Simulation summary

Task: estimate the optB88-vdW//r2SCAN+rVV10 result for the reaction [C4H7O]* + Mo(CO)6 → [C4H7O]Mo(CO)5* + CO at a full inhibitor layer of butanal (bound by butanal → C4H7O* + ½ H2; 4.0 per nm²) on clean (110) surface of tungsten (lateral cell area: 1.48 nm²) (remark: not checked against measurements; from a constrained structure, not a true saddle).
Answer: E_TS relative to the separated reactants 1.45 eV and activation barrier from the adsorbed state 1.97 eV

Task: estimate the ωB97M-V//r2SCAN+rVV10 result for the reaction O-H* + GaCl3 → O-GaCl2* + HCl at a full inhibitor layer of (dimethylamino)trimethylsilane (bound by SiMe3(NMe2) + H* → SiC3H9* + C2H7N; 2.7 per nm²) on amorphous Al₂O₃ film surface with an areal OH density of 7.2/nm² (lateral cell area: 1.11 nm²) (remark: not checked against measurements; one patch of a glass that a learned potential made; the slab has a lower form).
Answer: E_TS relative to the separated reactants -0.15 eV, activation barrier from the adsorbed state 1.30 eV, transition-state energy difference between the inhibited and uninhibited surfaces (inhibited − uninhibited, each at its best site) 0.76 eV, reaction energy to the adsorbed products, relative to the separated reactants -0.62 eV and energy of the separated products relative to the separated reactants -0.30 eV

Task: estimate the rev-vdW-DF2//r2SCAN+rVV10 result for the reaction Hf(NMe2)4 → C8H23HfN4* + H* (by C-H scission; Hf(NMe2)4 = tetrakis(dimethylamido)hafnium) at a full inhibitor layer of acetic acid (bound by AcOH → C2H3O2* + ½ H2; 6.7 per nm²), less one molecule per cell, on clean (111) surface of copper (lateral cell area: 1.48 nm²) (remark: not checked against measurements).
Answer: E_TS relative to the separated reactants 0.53 eV and activation barrier from the adsorbed state 1.13 eV

Q: What does r2SCAN+rVV10 give for the reaction O-H* + Ru(EtCp)2 → O-Ru(EtCp)* + EtCpH (Ru(EtCp)2 = bis(ethylcyclopentadienyl)ruthenium) at a full inhibitor layer of butanethiol (bound by BuSH + OH* → C4H9S* + H2O; 3.3 per nm²), less one molecule per cell, on amorphous HfO₂ film surface with an areal OH density of 6.7/nm² (lateral cell area: 1.19 nm²) (remark: not checked against measurements; a lower path may exist; one patch of a glass that a learned potential made)?
A: The E_TS relative to the separated reactants is 1.22 eV, the activation barrier from the adsorbed state is 2.27 eV and the transition-state energy difference between the inhibited and uninhibited surfaces (inhibited − uninhibited, each at its best site) is 0.55 eV.

Task: estimate the rev-vdW-DF2 on r2SCAN+rVV10 geometries result for the reaction Si-O + HBr → Si-Br + H-O of one molecule with one Si-O bond in porous low-k organosilicate glass (SiCOH) with two methyl groups per three Si atoms (simulated as Si₂₇C₁₈O₄₅H₅₄) (at one 1.63 Å bond selected for a low product energy, attacked Si coordinated by 3 O and 1 C, leaving O by 2 Si, Si–O–Si angle 151°) (remark: barely checked against measurements; the glass is a bond-switching model; probably about 0.2 eV too low, to judge by coupled cluster on molecules).
Answer: relative TS energy ΔE_TS (w.r.t. the gas-phase reactant and guest-free glass) 0.83 eV and E_act with respect to the molecule's most favorable state next to the bond 1.16 eV

Q: What does rev-vdW-DF2//r2SCAN+rVV10 give for the reaction [C4H12NSi]* + Ru(chd)(CO)3 → [C4H12NSi]Ru(chd)(CO)2* + CO (Ru(chd)(CO)3 = tricarbonyl(1,3-cyclohexadiene)ruthenium) at a full inhibitor layer of bis(dimethylamino)dimethylsilane (bound by SiMe2(NMe2)2 + H* → SiC4H12N* + C2H7N; 2.1 per nm²), less one molecule per cell, on amorphous SiO₂ film surface with an areal OH density of 4.1/nm² (lateral cell area: 1.45 nm²) (remark: not checked against measurements; an unconfirmed saddle; one patch of a glass that a learned potential made; the reference layer relaxed to a lower form; the slab has a lower form)?
A: The E_TS relative to the separated reactants is 1.39 eV and the activation barrier from the adsorbed state is 2.02 eV.

Q: What does rev-vdW-DF2//r2SCAN+rVV10 give for the reaction Hf(NMe2)4 → Hf(NMe2)3* + NMe2* (Hf(NMe2)4 = tetrakis(dimethylamido)hafnium) at a full inhibitor layer of acetic acid (bound by AcOH + OH* → C2H3O2* + H2O; 4.1 per nm²) on amorphous MoO3 with 4.1 OH per nm² (a model of molybdenum's native oxide) (1.46 nm² cell) (remark: not checked against measurements; a lower path may exist; a structure isn't fully relaxed; from a constrained structure, not a true saddle; one patch of a glass that a learned potential made; other bonds change too; the reference layer relaxed to a lower form)?
A: The E_TS relative to the separated reactants is -0.82 eV and the transition-state energy difference between the inhibited and uninhibited surfaces (inhibited − uninhibited, each at its best site) is 0.25 eV.

Task: estimate the HSE06-D3(BJ)//r2SCAN+rVV10 result for the reaction [C2H3O2]* + MoO2Cl2 → Cl* + [C2H3O2]MoO2Cl* at a full inhibitor layer of acetic acid (bound by AcOH + OH* → C2H3O2* + H2O; 3.9 per nm²), less one molecule per cell, on amorphous Ta2O5 with 4.7 OH per nm² (1.27 nm² cell) (remark: not checked against measurements; one patch of a glass that a learned potential made; the slab has a lower form).
Answer: E_TS relative to the separated reactants -1.11 eV and activation barrier from the adsorbed state 0.81 eV

Task: estimate the rev-vdW-DF2//r2SCAN+rVV10 result for the reaction Hf(NMe2)4 → Hf(NMe2)3* + NMe2* (Hf(NMe2)4 = tetrakis(dimethylamido)hafnium) at a full inhibitor layer of butylphosphonic acid (bound by BuPO3H2 + OH* → PC4H10O3* + H2O; 5.6 per nm²) on native copper oxide modeled as Cu₂O(100) with 5.6 bridging OH nm⁻² (lateral cell area: 1.43 nm²) (remark: not checked against measurements; a surface atom is drawn up, over an unknown barrier; an inhibitor lifts off the surface, over an unknown barrier; from a constrained structure, not a true saddle; includes a rearrangement of the surface; its electronic state is in doubt).
Answer: E_TS relative to the separated reactants 5.48 eV and activation barrier from the adsorbed state 5.97 eV

Q: What does r2SCAN+rVV10 give for the reaction Hf(NMe2)4 → Hf(NMe2)3* + NMe2* (Hf(NMe2)4 = tetrakis(dimethylamido)hafnium) at a full inhibitor layer of thiophene (bound by thiophene → C4H4S*; 2.5 per nm²) on clean (0001) surface of ruthenium (lateral cell area: 1.57 nm²) (remark: not checked against measurements; from a constrained structure, not a true saddle)?
A: The E_TS relative to the separated reactants is 1.63 eV, the activation barrier from the adsorbed state is 2.67 eV and the transition-state energy difference between the inhibited and uninhibited surfaces (inhibited − uninhibited, each at its best site) is 4.83 eV.

Q: What does HSE06-D3(BJ)//r2SCAN+rVV10 give for the reaction [C5H7O2]* + Hf(OiPr)4 → OiPr* + [C5H7O2]Hf(OiPr)3 (Hf(OiPr)4 = tetraisopropoxohafnium) at a full inhibitor layer of acetylacetone (enol) (bound by Hacac + NH2* → C5H7O2* + NH3; 3.4 per nm²), less one molecule per cell, on amorphous Si₃N₄ surface with 4.3 NH₂ nm⁻² and 4.3 NH nm⁻² (lateral cell area: 1.16 nm²) (remark: not checked against measurements; its edge-sharing tetrahedra may be unusually reactive; one patch of a glass that a learned potential made; the slab has a lower form)?
A: The E_TS relative to the separated reactants is 1.99 eV, the reaction energy to the adsorbed products, relative to the separated reactants is -0.49 eV and the energy of the separated products relative to the separated reactants is -0.42 eV.

Task: estimate the optB88-vdW//r2SCAN+rVV10 result for the reaction Mo(NtBu)2(NMe2)2 → Mo(NtBu)2(NMe2)* + NMe2* (Mo(NtBu)2(NMe2)2 = bis(tert-butylimido)bis(dimethylamido)molybdenum) at a full inhibitor layer of trimethoxy(propyl)silane (bound by Si(nPr)(OMe)3 → SiC5H13O2* + CH3O*; 1.7 per nm²), less one molecule per cell, on bare TiN(100) (1.78 nm² cell) (remark: not checked against measurements; from a constrained structure, not a true saddle).
Answer: E_TS relative to the separated reactants 0.59 eV, activation barrier from the adsorbed state 1.50 eV and transition-state energy difference between the inhibited and uninhibited surfaces (inhibited − uninhibited, each at its best site) 3.21 eV

Task: estimate the r2SCAN+rVV10 result for the reaction Ru(EtCp)2 → C14H17Ru* + H* (by C-H scission; Ru(EtCp)2 = bis(ethylcyclopentadienyl)ruthenium) at a full inhibitor layer of butanethiol (bound by BuSH + OH* → C4H9S* + H2O; 5.7 per nm²), less one molecule per cell, on OH-terminated wz-CoO(0001), 5.7 bridge-bonded OH per nm², a model for cobalt's native oxide (lateral cell area: 1.40 nm²) (remark: not checked against measurements; from a constrained structure, not a true saddle).
Answer: E_TS relative to the separated reactants 2.59 eV, activation barrier from the adsorbed state 3.19 eV and transition-state energy difference between the inhibited and uninhibited surfaces (inhibited − uninhibited, each at its best site) 2.49 eV

Q: What does rev-vdW-DF2 on r2SCAN+rVV10 geometries give for the reaction Si-C + HF → Si-F + H-C of one molecule with one Si-C bond in a-SiCN:H with 39 at.% H (modeled as Si₃₆N₂₂C₂₈H₅₄) (average of 3 typical bonds) (remark: barely checked against measurements; the glass is a bond-switching model; probably about 0.2 eV too low, to judge by coupled cluster on molecules)?
A: The relative TS energy ΔE_TS (w.r.t. the gas-phase reactant and guest-free glass) is 1.66 eV and the E_act with respect to the molecule's most favorable state next to the bond is 2.12 eV.

Q: What does optB88-vdW//r2SCAN+rVV10 give for the reaction MoO2Cl2 → MoO2Cl* + Cl* at a full inhibitor layer of acetic acid (bound by AcOH → C2H3O2* + H*; 3.2 per nm²), less one molecule per cell, on bare C54-TiSi2(001) (1.57 nm² cell) (remark: not checked against measurements; its electronic state is in doubt; the slab has a lower form)?
A: The E_TS relative to the separated reactants is -2.96 eV and the reaction energy to the adsorbed products, relative to the separated reactants is -3.21 eV.

Q: What does PBE0-D3(BJ) on r2SCAN+rVV10 geometries give for the reaction Si-N + H2 → Si-H + H-N of one molecule with one Si-N bond in amorphous SiBCN with 8 at.% H (Si₂₈B₂₄N₅₄C₈H₁₀ model) (cleavage of one 1.86 Å bond selected for a low-lying TS, attacked Si coordinated to 3 N and 1 C, departing N to 3 Si at 107° and 119° relative to the cleaved bond) (remark: barely checked against measurements; the glass is a bond-switching model; this glass's gap and easiest reactions may be those of defects; probably about 0.2 eV too low, to judge by coupled cluster on molecules)?
A: The relative TS energy ΔE_TS (w.r.t. the gas-phase reactant and guest-free glass) is 0.92 eV and the E_act with respect to the molecule's most favorable state next to the bond is 0.97 eV.

Q: What does r2SCAN+rVV10 give for the reaction Mo(PhEt)2 → C16H19Mo* + H* (by C-H scission; Mo(PhEt)2 = bis(ethylbenzene)molybdenum) at a full inhibitor layer of butanethiol (bound by BuSH → C4H9S* + ½ H2; 5.9 per nm²) on clean (110) surface of molybdenum (lateral cell area: 1.54 nm²) (remark: not checked against measurements; a structure isn't fully relaxed; from a constrained structure, not a true saddle; the inhibitors move aside, over an unknown barrier)?
A: The E_TS relative to the separated reactants is 4.23 eV and the transition-state energy difference between the inhibited and uninhibited surfaces (inhibited − uninhibited, each at its best site) is 7.76 eV.